DFT results

| Formula | Symmetry | Case | Functional | Remark | Result |
|---|---|---|---|---|---|
| In5GaAs3Sb3 | P3m1, no. 156 | V(In)× center (site 1 of 5), 36-atom cell | HSE06 hybrid DFT | - | theoretical gap between filled and empty levels 0.000 eV |
| HfSn4Se10 | C2/m, no. 12 | As(Se) center (site 4 of 5), 1 in 20 | HSE06+D3(BJ) | - | theoretical gap between filled and empty levels 0.000 eV |
| SnGe3 | P-6m2, no. 187 | - | r2SCAN meta-GGA | - | theoretical gap between filled and empty levels 0.000 eV |
| CuSnBi | F-43m, no. 216 | Bi(Cu)× center, 24-atom cell | HSE06 hybrid DFT | - | theoretical gap between filled and empty levels 0.000 eV |
| chalcopyrite CuInSe2 | I-42d | Pt substituting for Cu, 1 in 8 | HSE06 hybrid DFT | - | theoretical gap between filled and empty levels 0.000 eV |
| W2S2SeTe | P3m1, no. 156 | - | rVV10 | - | theoretical gap between filled and empty levels 0.000 eV |
| Ge5Si7 | Pm, no. 6 | V(Ge)× center (site 2 of 5), 24-atom cell | vdW-DF3-opt1 | - | theoretical gap between filled and empty levels 0.000 eV |
| TaNbAsP | Cc, no. 9 | Ge(As) center (site 1 of 2), 1 in 8 | N12 | - | theoretical gap between filled and empty levels 0.000 eV |
| TaAt4 | C2/m | - | rev-vdW-DF2 | - | theoretical gap between filled and empty levels 0.153 eV |
| caesium hexachloroantimonate (CsSbCl6) | R-3, no. 148 | V(Cl)× center, 32-atom cell | evGW0@r2SCAN | - | theoretical gap between filled and empty levels 2.747 eV |
| AlSeI | C2/m, no. 12 | Te(I) center, 1 in 12 | HISS | - | theoretical gap between filled and empty levels 1.785 eV; net spin moment of the cell 1 μB; largest spin moment on one atom 0.417 μB |
| chalcopyrite silver aluminum ditelluride | - | Fe(Al) center, 1 in 8 | r2SCANh | - | theoretical gap between filled and empty levels 1.105 eV; net spin moment of the cell 5 μB; largest spin moment on one atom 3.772 μB |
| La2Se2HF | P-6m2, no. 187 | V(La)× center (next to 3 F), 24-atom cell | M06-SX | - | theoretical gap between filled and empty levels 0.000 eV |
| calcium difluoride (CaF2) | P-62m, no. 189 | H(i)× center, 27-atom cell | SOGGA | - | theoretical gap between filled and empty levels 1.944 eV |
| Mn2Cr3AlSe8 | R-3m | - | DFT (PBEsol) | - | theoretical gap between filled and empty levels 0.000 eV |
| WMo2VTe8 | P3m1, no. 156 | Vac(Te)× center (site 4 of 8), 36-atom cell | BEEF-vdW | - | theoretical gap between filled and empty levels 0.000 eV |
| monoclinic indium digermanate | - | Ir(In) center, 1 in 6 | HSE06 hybrid DFT | - | theoretical gap between filled and empty levels 1.916 eV |
| CaMnF6 | R-3, no. 148 | Cu(Ca) center, 1 in 4 | HSE06 hybrid DFT | - | theoretical gap between filled and empty levels 3.598 eV; net spin moment of the cell 13 μB; largest spin moment on one atom 2.885 μB |
| Bi3InTe6 | Cm, no. 8 | I(Te) center (site 6 of 6), 1 in 18 | HSE06+D3(BJ) | - | theoretical gap between filled and empty levels 0.000 eV |
| In5AlAs4Sb2 | P1 | - | rev-vdW-DF2 | doubtful: the k-points may have missed a band edge, or a crossing of bands | theoretical gap between filled and empty levels 0.132 eV |
| BaIn2Ir4Sn4 | I-42m, no. 121 | Pb(Sn) center, 1 in 12 | r2SCAN meta-GGA | - | theoretical gap between filled and empty levels 0.163 eV |
| Ga6P3As2Sb | Pm, no. 6 | V(As)× center (site 2 of 2), 24-atom cell | HSE06 hybrid DFT | - | theoretical gap between filled and empty levels 0.000 eV |
| SnGe5Si2 | P3m1, no. 156 | - | GFN1-xTB (tight binding) | - | theoretical gap between filled and empty levels 0.000 eV |
| CdCoC2O6 | R-3, no. 148 | V(Co)× center, 40-atom cell | HSE06 hybrid DFT | - | theoretical gap between filled and empty levels 0.632 eV; net spin moment of the cell 7 μB; largest spin moment on one atom 3.198 μB |